{"formula": "K2Sn2Se5O", "sg": "P1", "xc": "r²SCAN", "mean atomic volume [Å³ per atom]": 30.6}
{"formula": "orthorhombic MgCdZnSe3", "sg": "Imm2, #44", "xc": "GGA-PBEsol", "mean atomic volume [Å³ per atom]": 25.5}